Calculated properties

CoIrNb (P6$_3$/mmc) (+3.6% uniaxial strain along [11-20]) was studied in r²SCAN, where its electronic DOS in a window of about ±0.2 eV centered on the Fermi energy equals 0.758 states/eV per atom, its elastic strain energy equals 18.95 meV atom⁻¹ and its uniaxial stress (+ tensile, − compressive) equals 12.00 GPa.
Within GGA-PBEsol, RuV$_2$ (P4/mmm) is found to have an electronic DOS in a window of about ±0.2 eV centered on the Fermi energy of 0.883 states/eV per atom, a shear modulus (VRH average) of 93.93 GPa, a Young's modulus (Voigt–Reuss–Hill average) of 250.9 GPa, an elastic stiffness c11 of 406.0 GPa, an elastic stiffness c12 of 185.7 GPa and an elastic stiffness c13 of 170.4 GPa.
Ta$_5$Ge (Cmmm) (on the lattice of Ta5Sn) was studied in HSE, where its electronic DOS in a window of about ±0.2 eV centered on the Fermi energy equals 0.449 states/eV per atom.
Within PBEsol+SOC, Ni$_2$TiB$_2$ (I4/mmm) is found to have an electronic DOS in a window of about ±0.2 eV centered on the Fermi energy of 0.574 states/eV per atom.
Within HSE, Mn$_2$N (P6$_3$/mmc) is found to have an electronic DOS in a window of about ±0.2 eV centered on the Fermi energy of 0.468 states/eV per atom.
AlAuHf (P6$_3$/mmc) was studied in WC, where its electronic DOS in a window of about ±0.2 eV centered on the Fermi energy equals 0.809 states/eV per atom and its energy relative to the F$\bar{4}$3m phase equals -17.80 meV atom⁻¹.
Within r²SCAN+rVV10, HfPdNi (I4mm) is found to have an electronic DOS in a window of about ±0.2 eV centered on the Fermi energy of 0.666 states/eV per atom, an average v$_F$ of 3.853 10⁵ m/s, an unscreened plasma energy averaged over polarisation directions of 4.775 eV, a bare in-plane plasma frequency ω$_p$,ab of 5.333 eV, a c-axis Drude plasma frequency of 3.394 eV and a ⟨ρλ⟩ (orientational average) of 10.32 10⁻¹⁶ Ω m².
Cu$_6$IrRh (P4/mmm) was studied in WC (remark: doubtful), where its electronic DOS in a window of about ±0.2 eV centered on the Fermi energy equals 0.785 states/eV per atom.
Pt$_3$Ti$_2$ (C2/m) was studied in LDA, where its electronic DOS in a window of about ±0.2 eV centered on the Fermi energy equals 0.864 states/eV per atom.
L12 Rh$_3$V (+2.4% uniaxial strain along [001]) was studied in GW (G₀W₀@PBEsol), where its electronic DOS in a window of about ±0.2 eV centered on the Fermi energy equals 0.487 states/eV per atom and its average v$_F$ equals 5.092 10⁵ m/s.
Within GAM, SnZnAgTi (P4mm) is found to have an electronic DOS in a window of about ±0.2 eV centered on the Fermi energy of 0.613 states/eV per atom and an average v$_F$ of 3.026 10⁵ m/s.
Within r²SCAN, HfSi (Fm-3m) is found to have an electronic DOS in a window of about ±0.2 eV centered on the Fermi energy of 0.241 states/eV per atom, an average v$_F$ of 4.807 10⁵ m/s, a shear modulus (VRH average) of 51.99 GPa, a Young's modulus (Voigt–Reuss–Hill average) of 136.9 GPa, an energy relative to the Pnma phase of 254.6 meV atom⁻¹ and a Poisson's ratio from the Hill-averaged bulk and shear moduli of 0.317.
SnPt$_2$Rh (P4/mmm) (+2.4% uniaxial strain along [110]) was studied in WC, where its electronic DOS in a window of about ±0.2 eV centered on the Fermi energy equals 0.643 states/eV per atom and its average v$_F$ equals 2.898 10⁵ m/s.
ordered Ca$_{0.2}$Sr$_{0.8}$ (R$\bar{3}$m) (on the lattice of BaSr4) was studied in r²SCAN, where its electronic DOS in a window of about ±0.2 eV centered on the Fermi energy equals 1.597 states/eV per atom, its unscreened plasma energy averaged over polarisation directions equals 2.838 eV, its bare in-plane plasma frequency ω$_p$,ab equals 2.851 eV, its c-axis Drude plasma frequency equals 2.811 eV, its ⟨ρλ⟩ (orientational average) equals 18.21 10⁻¹⁶ Ω m² and its (ρλ)_ab equals 18.44 10⁻¹⁶ Ω m².
Au3Zn (P4/mmm) was studied in HSE, where its electronic DOS in a window of about ±0.2 eV centered on the Fermi energy equals 0.245 states/eV per atom and its average v$_F$ equals 11.93 10⁵ m/s.
Ge (I4/mmm) was studied in GGA-PBEsol, where its electronic DOS in a window of about ±0.2 eV centered on the Fermi energy equals 0.461 states/eV per atom and its average v$_F$ equals 15.93 10⁵ m/s.
Mo$_2$N (I4$_1$/amd) was studied in GGA-PBEsol, where its electronic DOS in a window of about ±0.2 eV centered on the Fermi energy equals 0.687 states/eV per atom.
Within vdW-DF-C09, Ni$_2$YMgSi$_2$ (P$\bar{3}$m1) is found to have an electronic DOS in a window of about ±0.2 eV centered on the Fermi energy of 0.509 states/eV per atom.
Within optB88-vdW, NiPtIrSi$_3$ (R3m) (on the lattice of CoPtNiSi3) is found to have an electronic DOS in a window of about ±0.2 eV centered on the Fermi energy of 0.435 states/eV per atom.
LuO$_3$ (Cmcm) was studied in HSE, where its electronic DOS in a window of about ±0.2 eV centered on the Fermi energy equals 0.318 states/eV per atom.
Within HSE, Ga$_4$Ti$_2$Sc (I4/mmm) (remark: doubtful: the average over energy may be far from the value at the Fermi level itself, and can even change the other way) is found to have an electronic DOS in a window of about ±0.2 eV centered on the Fermi energy of 0.493 states/eV per atom.
PtSnTiSe$_6$ (P3m1) (+3.6% biaxial strain in the (0001) plane) was studied in r²SCAN+D3(BJ), where its electronic DOS in a window of about ±0.2 eV centered on the Fermi energy equals 0.239 states/eV per atom, its elastic strain energy equals 26.16 meV atom⁻¹ and its average in-plane normal stress (+ tensile, − compressive) equals 4.815 GPa.
Mo$_4$TiNb (P3m1) was studied in BEEF-vdW (remark: doubtful: the average over energy may be far from the value at the Fermi level itself, and can even change the other way), where its electronic DOS in a window of about ±0.2 eV centered on the Fermi energy equals 0.778 states/eV per atom.
Within r²SCAN, GaV$_4$C$_2$P (P$\bar{6}$m2) is found to have an electronic DOS in a window of about ±0.2 eV centered on the Fermi energy of 0.501 states/eV per atom.
B$_4$N$_3$As (P3m1) (+2.4% biaxial strain in the (0001) plane, other dimensions held) was studied in r²SCAN, where its electronic DOS in a window of about ±0.2 eV centered on the Fermi energy equals 0.109 states/eV per atom, its elastic strain energy equals 11.60 meV atom⁻¹ and its average in-plane normal stress (+ tensile, − compressive) equals 10.47 GPa.
SnPd$_3$ (Pmmn) was studied in GGA-PBEsol, where its electronic DOS in a window of about ±0.2 eV centered on the Fermi energy equals 0.382 states/eV per atom.
Within GGA-PBEsol, GaCoTi$_2$ (F$\bar{4}$3m) is found to have an electronic DOS in a window of about ±0.2 eV centered on the Fermi energy of 0.889 states/eV per atom, an average v$_F$ of 1.506 10⁵ m/s, a spin polarization near E$_F$ of 97.81 % and a max. atomic spin moment m$_s$ of 1.142 μ_B.
TaTiNbAu (P4mm) (on the lattice of HfTiNbAu) was studied in r²SCAN+SOC, where its electronic DOS in a window of about ±0.2 eV centered on the Fermi energy equals 0.922 states/eV per atom.
BaSr2AlO (P4/mmm) was studied in SOGGA, where its electronic DOS in a window of about ±0.2 eV centered on the Fermi energy equals 0.819 states/eV per atom, its shear modulus (VRH average) equals 24.58 GPa, its Young's modulus (Voigt–Reuss–Hill average) equals 61.42 GPa, its elastic stiffness c11 equals 66.29 GPa, its elastic stiffness c12 equals 38.55 GPa and its elastic stiffness c13 equals 20.40 GPa.
AlCu$_2$ (Fm$\bar{3}$m) (on the lattice of Au2Al) was studied in optB88-vdW, where its electronic DOS in a window of about ±0.2 eV centered on the Fermi energy equals 0.461 states/eV per atom and its average v$_F$ equals 9.782 10⁵ m/s.
ScYCSe (P$\bar{3}$m1) was studied in vdW-DF, where its electronic DOS in a window of about ±0.2 eV centered on the Fermi energy equals 0.053 states/eV per atom.
1T-PdSe$_2$ (P$\bar{3}$m1) (+1% uniaxial strain along [0001]) was studied in r²SCAN, where its electronic DOS in a window of about ±0.2 eV centered on the Fermi energy equals 0.373 states/eV per atom, its average v$_F$ equals 4.872 10⁵ m/s, its elastic strain energy equals 0.207 meV atom⁻¹ and its uniaxial stress (+ tensile, − compressive) equals 0.272 GPa.